Computed values

L12 La₃In (Pm3̄m) by DFT (PBEsol) → lowest zone-centre optic mode frequency (negative when imaginary) 45.47 cm⁻¹
In2GaAlSe6 (Cm) by MACE-MPA-0 (machine-learned potential) → lowest zone-centre optic mode frequency (negative when imaginary) 38.23 cm⁻¹
ZrCd₂ (I4/mmm), +3% biaxial strain in the (001) plane by DFT (PBE) → lowest zone-centre optic mode frequency (negative when imaginary) 88.68 cm⁻¹
Ru₂Ni (P3̄m1) by DFT (PBEsol) → lowest zone-centre optic mode frequency (negative when imaginary) 110.0 cm⁻¹